formula, system, method, remark, thermochemical threshold Eth(0 K) [eV]
"O⁻ formation from gaseous OCH3 by electron-induced ion-pair dissociation, leaving CH3⁺", parent molecule: methoxy radical, B2GP-PLYP-D3(BJ)//ωB97X-D3(BJ), not checked against measurements, 12.14
gas-phase dissociative electron attachment e⁻ + InH2(iPr) → InH2⁻ + iPr, -, PBE0-D3(BJ)//ωB97X-D3(BJ), not checked against measurements, 0.83
gas-phase dissociative electron attachment e⁻ + ZrCpH3 → ZrH3 + Cp⁻, -, PBE0-D3(BJ)//ωB97X-D3(BJ), not checked against measurements, 2.89
gas-phase ion-pair formation e⁻ + SeMe(NHMe) → Se(NHMe)⁺ + CH3⁻ + e⁻, -, CCSD(T)//ωB97X-D3(BJ), not checked against measurements, 10.19
gas-phase dissociative electron attachment e⁻ + YH(vinyl)2 → YH(vinyl) + C2H3⁻, -, B2GP-PLYP-D3(BJ)//ωB97X-D3(BJ), not checked against measurements, 2.96
gas-phase dissociative electron attachment e⁻ + Sb(vinyl)3 → Sb(vinyl)2⁻ + C2H3, -, B2GP-PLYP-D3(BJ)//ωB97X-D3(BJ), not checked against measurements, 1.42
Cl-atom loss on electron ionization of gaseous WF2Cl3 (products: WF2Cl2⁺ + Cl + 2 e⁻), -, r2SCAN-D4//ωB97X-D3(BJ), not checked against measurements, 11.60
the gas-phase dissociative ionization e⁻ + AlCl(NH2) → Al(NH2) + Cl⁺ + 2 e⁻, -, B2GP-PLYP-D3(BJ)//ωB97X-D3(BJ), not checked against measurements, 16.20
the gas-phase dissociative ionization e⁻ + InMe3(C2H4) → InMe3⁺ + C2H4 + 2 e⁻, -, CCSD(T)//ωB97X-D3(BJ), not checked against measurements, 8.36
"process e⁻ + SiF2(NH3) → SiF(NH3)⁻ + F (DEA, gas phase, product anion as loosely associated fragments)", -, ωB97M-V//ωB97X-D3(BJ), not checked against measurements, 6.32
the gas-phase dissociative ionization e⁻ + BeF → Be + F⁺ + 2 e⁻, -, r2SCAN-D4//ωB97X-D3(BJ), not checked against measurements, 23.63
gas-phase dissociative electron attachment e⁻ + SiH3(CH2tBu) → SiH3⁻ + CH2tBu, -, ωB97M-V//ωB97X-D3(BJ), not checked against measurements, 2.23
loss of a neutral Ni atom on electron ionization of gaseous Ni(CO) to leave CO⁺ and 2 free electrons, -, ωB97M-V//ωB97X-D3(BJ), "not checked against measurements; unsure, as CCSD(T) disagrees; the double hybrid and the other functionals disagree", 15.50
I-atom loss on electron ionization of gaseous MoI4 (products: MoI3⁺ + I + 2 e⁻), -, PBE0-D3(BJ)//ωB97X-D3(BJ), "not checked against measurements; includes a large, rough spin-orbit shift", 10.56
gas-phase dissociative electron attachment e⁻ + Mo(O)MeCl → MoOCl⁻ + CH3, -, r2SCAN-D4//ωB97X-D3(BJ), not checked against measurements; a ground state's spin is unsure, 1.40
gas-phase dissociative electron attachment e⁻ + GaMe3 → GaMe2⁻ + CH3, -, r2SCAN-D4//ωB97X-D3(BJ), not checked against measurements, 2.09